Simulation summary

| formula | symmetry | system | theory | remark | result |
|---|---|---|---|---|---|
| MgF₂ | #136 | rutile-type, (110)[001] shear, all other stress components relaxed | DFT-PBEsol | the same calculation in r2SCAN missed its lab check | ideal shear strength (first maximum of the true stress) 9.82 GPa |
| LiF | #225 | sheared along [110] on (001), cell otherwise free to relax | RPBE | the same calculation in r2SCAN missed its lab check | ideal shear strength (first maximum of the true stress) 7.12 GPa |
| VAl₃ | #139 | D0₂₂, (001)[010] shear, other stress components relaxed | RPBE | the same calculation in r2SCAN missed its lab check; in r2SCAN an instability sets in before the peak | ideal shear strength (first maximum of the true stress) 15.9 GPa |
| In | #139 | body-centered tetragonal, relaxed shear in the (011)[111̄] system | DFT (r2SCAN) | this method missed its lab check; in r2SCAN the structure is unstable, or nearly so, even before it's strained; so low a stress is rough, and there may be a later peak; the functionals may not fail in the same way; earlier instabilities weren't tested | ideal shear strength (first maximum of the true stress) 0.13 GPa; normalized ideal shear strength τ_max/G 0.027 |
| Cu₆Sn₅ | #15 | η′-phase structure, axes b < c < a, β = 98°, in shear on (110) along [1-10], other stresses relaxed | RPBE | the same calculation in r2SCAN missed its lab check; earlier instabilities weren't tested | ideal shear strength (first maximum of the true stress) 4.13 GPa |
| CuBe | #221 | sheared along [001] on (110), cell otherwise free to relax | DFT (r2SCAN) | this method missed its lab check; in r2SCAN an instability sets in before the peak | ideal shear strength (first maximum of the true stress) 18.5 GPa; normalized ideal shear strength τ_max/G 0.133 |
| IrSi | Pnma | MnP-type structure, axes b < a < c, in shear on (001) along [010], other stresses relaxed | DFT-PBEsol | the same calculation in r2SCAN missed its lab check | ideal shear strength (first maximum of the true stress) 13.1 GPa |
| Al₃Sc | #221 | L1₂ structure, shear on (110) along [11̄0], all other stresses relaxed | DFT (r2SCAN) | this method missed its lab check | ideal shear strength (first maximum of the true stress) 10.4 GPa; normalized ideal shear strength τ_max/G 0.124 |
| BP | F-43m | in shear on (111) along [1-10], other stresses relaxed | RPBE | the same calculation in r2SCAN missed its lab check | ideal shear strength (first maximum of the true stress) 27.3 GPa |
| AlAs | #216 | sheared along [001] on (110), cell otherwise free to relax | DFT (r2SCAN) | this method missed its lab check; the crystal gives way abruptly | ideal shear strength (first maximum of the true stress) 16.0 GPa |
| AlN | #216 | sheared along [1̄1̄2] on (111), cell otherwise free to relax | DFT-PBEsol | the same calculation in r2SCAN missed its lab check; in r2SCAN an instability sets in before the peak | ideal shear strength (first maximum of the true stress) 32.6 GPa |
| BAs | #216 | (111)[112̄] shear at a constant hydrostatic pressure of 8 GPa, other stress components relaxed, stress and strain relative to the hydrostatic state | RPBE | not checked against measurements; another distortion may set in much earlier | ideal shear strength (first maximum of the true stress) 18.5 GPa; engineering shear strain γ at the ideal shear strength 42 % |
| SnO2 | P42/mnm | rutile-type structure, in shear on (001) along [010], other stresses relaxed | DFT (r2SCAN) | this method missed its lab check | ideal shear strength (first maximum of the true stress) 25.8 GPa; normalized ideal shear strength τ_max/G 0.260 |
| Si₂N₂O | #36 | sinoite structure, axes c < b < a, shear on (100) along [001], other stresses relaxed | DFT-PBEsol | the same calculation in r2SCAN missed its lab check | ideal shear strength (first maximum of the true stress) 16.0 GPa |
| Mo3Si | Pm-3n | Cr3Si-type structure, in shear on (011) along [100], other stresses relaxed | DFT-PBEsol | the same calculation in r2SCAN missed its lab check; in r2SCAN an instability sets in before the peak | ideal shear strength (first maximum of the true stress) 23.5 GPa |
| TiAl | #123 | CuAu-type (L1₀), relaxed shear in the (110)[11̄0] slip system | DFT (r2SCAN) | this method missed its lab check; run without spin, though a magnetic state lies lower at the highest stress | ideal shear strength (first maximum of the true stress) 7.78 GPa; normalized ideal shear strength τ_max/G 0.156 |
| HfSi2 | Cmcm | C49 structure, axes c < a < b, in shear on (010) along [001], other stresses relaxed | DFT (r2SCAN) | this method missed its lab check | ideal shear strength (first maximum of the true stress) 15.5 GPa; normalized ideal shear strength τ_max/G 0.138 |
| Ru | Fm-3m | in shear on (111) along [1-10], other stresses relaxed | RPBE | the same calculation in r2SCAN missed its lab check; in r2SCAN an instability sets in before the peak | ideal shear strength (first maximum of the true stress) 23.8 GPa |